r2SCAN+SOC gives a (010) slab of Nb5Ge (space group Cmmm, #65) (13.5 Å thick layer) a work function of 4.86 eV.
GGA-PBEsol predicts that a (001) slab of TiTa6W5 (space group Immm, #71) (13.6 Å thick layer) has a work function of 4.86 eV.
HSE03 predicts that the (110) surface of TaRh2Al (space group P4/mmm) (6.1 Å film) has a work function of 4.65 eV.
HSE predicts that a (101) slab of Pd4Te (space group P-42_1c, #114) (7.9 Å thick layer) has a work function of 4.51 eV.
DFT-LDA predicts that a (10-10) slab of SrNiSi2 (space group R-3m, #166) (6.7 Å thick layer) has a work function of 3.80 eV.
vdW-DF3-opt2 predicts that a slab cut parallel to the (100) plane of La2IrGe (around 11 Å in thickness, indices relative to the ordered structure's axes) has a work function of 3.55 eV.
HISS gives a (100) slab of CaAl4 (space group I4/mmm, #139) (10.7 Å thick layer) a work function of 3.88 eV.
r²SCAN predicts that a (110) slab of ZrCoNiZn (space group F-43m, #216) (8.5 Å thick layer) has a work function of 4.02 eV.
HISS gives a (10-10) slab of TiNb2Ru3 (space group P-3m1, #164) (7.6 Å thick layer) a work function of 3.74 eV.
HISS gives a slab cut parallel to the (11-20) plane of iridium monoboride (IrB) (thickness ≈ 14 Å, Rh substituted for the outermost Ir) a work function of 5.17 eV.
r²SCAN predicts that a (100) slab of CrCo5 (space group C2/m, #12) (11.0 Å thick layer) (remark: doubtful) has a work function of 4.46 eV.
BEEF-vdW gives a slab cut parallel to the (010) plane of Y3Au2Zn3 (around 10 Å in thickness, indices relative to the ordered structure's axes) a work function of 3.38 eV.
HSE03+SOC gives a (10-10) slab of BaAg2Al (space group P6_3/mmc, #194) (11.9 Å thick layer) a work function of 2.81 eV.
r2SCAN+rVV10 gives a two-dimensional (2D) nanosheet of Hf3Se2 (space group I4/mmm, #139) (1 layer thick) (remark: doubtful) a work function of 3.90 eV.
HISS predicts that the (100) surface of MnFeAl2 (space group I-4m2) (7.2 Å film) has a work function of 4.21 eV.
r²SCAN predicts that a (110) slab of Mg4Sc5Al (space group P4/mmm, #123) (7.4 Å thick layer) has a work function of 3.89 eV.